Ta2V4O9 (space group P-3c1), (0001) face
functional: r²SCAN
surface energy: 1.49 J/m²

cubic CaGeO3 perovskite, (210) face
functional: r2SCAN+rVV10
remark: perhaps lowered by a distortion
surface energy: 1.30 J/m²

Cs2CuMnSe2S2 (space group Fdd2), (130) surface
functional: r²SCAN
surface energy: 0.21 J/m²

Cs2Ba (space group P63/mmc), (10-16) face
functional: r2SCAN+rVV10
surface energy: 0.18 J/m²

Ba3Ti14N21 (space group R3), (2-1-13) face
functional: r²SCAN
surface energy: 1.24 J/m²

Sr3CuZn2Si3 (space group Cmcm), (302) surface
functional: LDA
surface energy: 1.06 J/m²

Cs3BiO (space group Cm), (130) surface
functional: r2SCAN+rVV10
surface energy: 0.28 J/m²

Ca2NbO4 (space group Pbca), (100) face
functional: r²SCAN
surface energy: 1.06 J/m²

TbCoGe2 (space group Cmcm), (110) face, without spin polarization
functional: r²SCAN
surface energy: 1.31 J/m²

BiAu3O6 (space group R3m), (01-15) face
functional: r²SCAN
remark: may be polar
surface energy: 0.40 J/m²

Ba2Pa2O7 (space group Fd-3m), (331) face
functional: r²SCAN
remark: may be polar
surface energy: 1.11 J/m²

Zr5In12Sn3 (space group I4/m), (001) surface
functional: r²SCAN
surface energy: 0.96 J/m²